First-principles data

Calculations on Hf$_{5}$Si$_{3}$ deposited on germanium (110) with r2SCAN yield an interface energy of 0.256 J/m².